Computed values

When Ag$_{5}$Au$_{5}$Al$_{2}$ (C2/m, no. 12) is calculated with r2SCAN meta-GGA, the states at the Fermi level per eV per atom of its element (Ag 4d) is 0.046, the states at the Fermi level per eV per atom of its element (Au 5d) is 0.076 and the states at the Fermi level per eV per atom of its element (Al 3p) is 0.39.

When MgIn$_{2}$As$_{2}$ (P6$_{3}$/mmc, no. 194) is calculated with r2SCAN meta-GGA, the states at the Fermi level per eV per atom of its element (In 5s) is 0.036, the states at the Fermi level per eV per atom of its element (In 5p) is 0.026, the states at the Fermi level per eV per atom of its element (As 4s) is 0.006 and the states at the Fermi level per eV per atom of its element (As 4p) is 0.086.

When Sc$_{8}$CuTe$_{3}$ (Pm, no. 6) is calculated with r2SCAN meta-GGA, the states at the Fermi level per eV per atom of its element (Sc 3d) is 1.07, the states at the Fermi level per eV per atom of its element (Cu 3d) is 0.14, the states at the Fermi level per eV per atom of its element (Te 5s) is 0.007 and the states at the Fermi level per eV per atom of its element (Te 5p) is 0.047.

We ran r²SCAN+rVV10 on Cs$_{2}$Ce$_{3}$S$_{6}$ (C2/m, no. 12) and found that its states at the Fermi level per eV per atom of its element (Ce 5d) is 0.010, its states at the Fermi level per eV per atom of its element (Ce 4f) is 4.60 and its states at the Fermi level per eV per atom of its element (S 3p) is 0.005.

We ran r2SCAN meta-GGA on Y$_{2}$AuSi$_{2}$ (C2/m, no. 12) and found that its states at the Fermi level per eV per atom of its element (Y 4d) is 0.92, its states at the Fermi level per eV per atom of its element (Au 5d) is 0.10 and its states at the Fermi level per eV per atom of its element (Si 3p) is 0.24.

When NdAuGe (P6$_{3}$mc, no. 186) is calculated with r2SCAN meta-GGA, the states at the Fermi level per eV per atom of its element (Nd 5d) is 0.51, the states at the Fermi level per eV per atom of its element (Au 5d) is 0.036, the states at the Fermi level per eV per atom of its element (Ge 4s) is 0.007 and the states at the Fermi level per eV per atom of its element (Ge 4p) is 0.12.

When Pd5Zn (C2/m) is calculated with r2SCAN meta-GGA, the states at the Fermi level per eV per atom of its element (Pd 4d) is 1.34 and the states at the Fermi level per eV per atom of its element (Zn 3d) is 0.008.

We ran r2SCAN meta-GGA on Ta$_{5}$CrRu$_{4}$ (P4/mmm, no. 123) and found that its states at the Fermi level per eV per atom of its element (Ta 5d) is 0.39, its states at the Fermi level per eV per atom of its element (Cr 3d) is 0.26 and its states at the Fermi level per eV per atom of its element (Ru 4d) is 0.38.

When Hf$_{6}$Zn$_{6}$N (Fd-3m, no. 227) is calculated with r2SCAN meta-GGA, the states at the Fermi level per eV per atom of its element (Hf 5d) is 1.44, the states at the Fermi level per eV per atom of its element (Zn 3d) is 0.026 and the states at the Fermi level per eV per atom of its element (N 2p) is 0.042.

We ran r2SCAN meta-GGA on Ca2NiCu3 (P63/mmc) and found that its states at the Fermi level per eV per atom of its element (Ca 3d) is 0.42, its states at the Fermi level per eV per atom of its element (Ni 3d) is 0.47 and its states at the Fermi level per eV per atom of its element (Cu 3d) is 0.13.

When HfTi$_{3}$Se (Pnma, no. 62) is calculated with r2SCAN meta-GGA, the states at the Fermi level per eV per atom of its element (Hf 5d) is 0.66, the states at the Fermi level per eV per atom of its element (Ti 3d) is 0.95 and the states at the Fermi level per eV per atom of its element (Se 4p) is 0.043.

When YPd9Al2 (P4/mmm) is calculated with r2SCAN meta-GGA, the states at the Fermi level per eV per atom of its element (Y 4d) is 0.40, the states at the Fermi level per eV per atom of its element (Pd 4d) is 0.61 and the states at the Fermi level per eV per atom of its element (Al 3p) is 0.18.

We ran r2SCAN meta-GGA on Ca$_{4}$N$_{4}$Se (Pnma, no. 62) and found that its states at the Fermi level per eV per atom of its element (Ca 3d) is 0.17, its states at the Fermi level per eV per atom of its element (N 2p) is 0.61 and its states at the Fermi level per eV per atom of its element (Se 4p) is 0.043.

We ran r2SCAN meta-GGA on Ba2Cu5Si4 (C2/m) and found that its states at the Fermi level per eV per atom of its element (Ba 5d) is 0.43, its states at the Fermi level per eV per atom of its element (Cu 3d) is 0.099 and its states at the Fermi level per eV per atom of its element (Si 3p) is 0.36.

We ran r2SCAN meta-GGA on Mo2Pd3Pt (Pmm2) and found that its states at the Fermi level per eV per atom of its element (Mo 4d) is 1.10, its states at the Fermi level per eV per atom of its element (Pd 4d) is 0.32 and its states at the Fermi level per eV per atom of its element (Pt 5d) is 0.36.

We ran r²SCAN+rVV10 on K$_{3}$Sc$_{3}$CrTe$_{8}$ (R-3m, no. 166) and found that its states at the Fermi level per eV per atom of its element (Sc 3d) is 0.070, its states at the Fermi level per eV per atom of its element (Cr 3d) is 0.086, its states at the Fermi level per eV per atom of its element (Te 5s) is 0.001 and its states at the Fermi level per eV per atom of its element (Te 5p) is 0.25.